* clean NiAl(110) surface, N atom (bonded to 2 H and C, and to Al of the surface) of intact adsorbed MeNH2, coverage 1.08 per nm²: r²SCAN ΔSCF on r²SCAN+rVV10 geometries (remark: its lab check passed, but had no case like this) N 1s core-level binding energy relative to E_F (calibrated against one experimental peak) 400.34 eV
* bare (0001)-oriented ruthenium surface, C atom (bonded to 3 H and Si; one of 3 alike) of intact adsorbed SiMe3(OMe), coverage 0.99 per nm²: RPBE ΔSCF on r²SCAN+rVV10 geometries (remark: not checked against measurements; the hole is probably overscreened in this small cell; a charge-transfer final state, so the main line may lie higher) core-level C 1s binding-energy shift (relative to C bonded to 3 H and Si in gaseous SiMe3(OMe), after adding the adsorbate-free surface's work function) 0.22 eV
* clean Ru(0001) versus NH2/NH3-terminated AlN(0001) (3:1 ratio, all topmost Al atoms capped), initial uptake of bis(ethylcyclopentadienyl)ruthenium after the inhibitor trimethoxy(propyl)silane (100 Pa; a layer with a one-molecule gap in each cell wherever it stays), precursor at 10 Pa: transition-state theory on r²SCAN+rVV10 (no better than guessing on published processes) (remark: this method missed its lab check on sticking probabilities; first steps on ideal surfaces, not a film's selectivity; this approach missed its lab check on selectivity; uptake on AlN may be too low) log10(R_Ru(0001)/R_AlN) for uptake at 150 °C 36.6, log10(R_Ru(0001)/R_AlN) for uptake at 250 °C 30.5, log10(R_Ru(0001)/R_AlN) for uptake at 350 °C 26.3
* the product complex of the gas-phase ligand exchange WOF4 + AlH(CH3)2 → WH(O)F3 + Al(CH3)2F, singlet: ωB97X-D3(BJ) (ωB97X-V for some structures) entropy with respect to the infinitely separated reactants (298 K, 1 bar) -169.2 J/(mol K)
* Sr/Ta co-substituted anatase TiO2 with 1 Sr and 2 Ta on the Ti sublattice per 16 f.u., lowest arrangement found, stress-free, space group C2, the ideal anatase cell's axes a ≤ b, single domain at 0 K and fixed strain: r²SCAN+rVV10 with PBEsol's Born charges and ε∞ (remark: this method missed its lab check) orientationally averaged static dielectric constant 40.8, static k-value in the a direction 48.3, static dielectric constant along b 48.3, c-axis static κ 25.8
* β-Si3N4(0001) with 6.0 NH2 and 6.0 NH per nm², band of the antisymmetric Mo-F stretch of F bonded to Mo (mixed with the wag of NH2 bonded to Si; motion of the slab's own bonds; 5 modes per cell) at the reacting site before the step N-MoF5* + N2H4 → N-MoF4(NHNH2)* + HF (earlier: MoF6 binds at N-H and loses F as HF; one surface proton had also moved), 1.5 nm² cell: DFT-PBEsol (remark: not checked against measurements; less sure, as it couples to atoms that were held) out-of-plane IR intensity per cell 46 km/mol
* Si(001)-(2×1) with no spectator adsorbates around the reaction site, reaction Br* + H* → HBr(g) (recombinative desorption) at neighbouring atoms of two dimers in one row (Si-Br and Si-H), 2.36 nm² cell: rev-vdW-DF2//r²SCAN+rVV10 (remark: not checked against measurements; the reference surface relaxed to a lower form) ΔE_rxn (separated products) 2.41 eV
* GaN(0001) with 75% of the surface Ga atoms terminated by NH2 and 25% by NH3, after replacement of 2.9 NH2/nm² with F, reaction NH2(surface) + HF(g) → F(surface) + NH3(g), 1.05 nm² cell: RPBE//r²SCAN+rVV10 (remark: not checked against measurements; the polar slab has an unscreened field) mean ΔE_rxn from zero up to this coverage -1.38 eV, mean ΔE_rxn from 1.0 nm⁻² up to this coverage -1.30 eV
* P63mc phase of GaN incorporating 1.2×10²¹ Mg atoms per cm³ in place of 2.78% of its Ga atoms, periodic array of neutral dopants, at the undoped r2SCAN lattice, no spin-orbit coupling: DFT (r2SCAN) (remark: the same calculation in HSE06 missed its lab check) Burstein–Moss shift of the undoped host at the same hole concentration in the rigid-band approximation 0.284 eV, optical mass m_opt of the pristine host in the rigid-band approximation (RBA) at equivalent hole doping 1.45 mₑ, bare plasma frequency ω_p of the pristine host under rigid-band p-type doping to the same carrier density 1.08 eV
* Mo (110), bare, reaction Ru(tmm)(CO)3 → C7H5O3Ru* + H* (by C-H scission; Ru(tmm)(CO)3 = tricarbonyl(trimethylenemethane)ruthenium) at a full inhibitor layer of bis(dimethylamino)dimethylsilane (bound by SiMe2(NMe2)2 → SiC6H17N2* + ½ H2; 2.0 per nm²), 1.54 nm² cell, gas at 10 Pa: transition-state theory on rev-vdW-DF2//r²SCAN+rVV10 (remark: not checked against measurements; an unconfirmed saddle; the inhibitors move aside, over an unknown barrier; with estimated vibrations) log10 of the backward rate constant (s⁻¹) at 250 °C 9.8, log10 of the reaction probability at 250 °C -1.9
* amorphous SiO2 with 4.1 OH/nm², reaction Ru(tmm)(CO)3 → Ru(tmm)(CO)2* + CO (Ru(tmm)(CO)3 = tricarbonyl(trimethylenemethane)ruthenium) at a full inhibitor layer of acetic acid (bound by AcOH + OH* → C2H3O2* + H2O; 3.4 per nm²), 1.45 nm² cell: r²SCAN+rVV10 (remark: not checked against measurements; from a constrained structure, not a true saddle; one patch of a glass that a learned potential made; the constraint may raise the top; the slab has a lower form) apparent activation energy relative to the separated reactants 1.48 eV, E_a from the adsorbed state 2.09 eV, TS energy on the inhibited surface relative to that on the uninhibited surface, each at its best site 0.44 eV
* wz-Al0.67Sc0.33N:Zn,Ti with 2.08% Zn and 2.08% Ti as percentages of all cation sites, stress-free, one quasi-random Al30Sc16TiZnN48 cell: r²SCAN+rVV10 calculated density 3.463 g cm⁻³, effective polar phonon frequency perpendicular to c 608 cm⁻¹, effective frequency of polar phonons polarised along c 480 cm⁻¹
* gas-phase ion-pair formation e⁻ + GaMe2(OH2) → GaMe2⁻ + H2O⁺ + e⁻: B2GP-PLYP-D3(BJ)//ωB97X-D3(BJ) (remark: not checked against measurements) thermochemical reaction threshold ΔE(0 K) 11.83 eV
* transition state in the aqueous cleavage of the Si-C bond of Si(OH)3-CH2SiH3 (a cluster model of SiC or SiCO) by water, no further explicit waters, etchant at 1 mol/L, direct path with no adduct; at this point: Si-O forms, Si-C breaks and H transfer: B3LYP-D4/C-PCM Si(central)–C(leaving) bond length 2.075 Å, unsigned wavenumber of the imaginary mode 1350 cm⁻¹, incipient Si–O bond length 1.910 Å, attack angle relative to the bond to the leaving group 79 deg
* indium gallium oxide (amorphous, 3 In per 1 Ga), O atom (bonded to 3 In and 1 Ga at 2.02 to 2.13 Å), defect-free, quenched sample 1: r²SCAN with semicore states (remark: such values missed their lab check; a learned potential made the glass) ¹⁷O QCC (C_Q) 0.43 MHz
* bare Cu(100), ordered monolayer of the carboxylic acid C7H6O2 (R-COOH → RCOO* + ½ H2, R = phenyl): r²SCAN+rVV10 on rev-vdW-DF2 geometries (remark: not checked against measurements; a small difference, which magnifies errors) reaction energy per additional molecule as coverage goes from 3.94 to 4.51 nm⁻² (negative if favourable) -1.5 eV, reaction energy per additional molecule as coverage goes from 4.51 to 5.26 nm⁻² (negative if favourable) -1.6 eV